{"compound": "Rb2KGaSb2", "space_group": "No. 72", "method": "r2SCAN+rVV10", "size of the K NMR quadrupolar coupling CQ [MHz]": 3.60, "position of the highest-frequency peak in the potassium NQR spectrum [MHz]": 2.07, "Ga-site Vzz [×10²¹ V/m²]": 0.56, "Ga-site field-gradient asymmetry parameter": 0.82, "size of the Ga NMR quadrupolar coupling CQ [MHz]": 2.33, "position of the highest-frequency peak in the gallium NQR spectrum [MHz]": 1.29}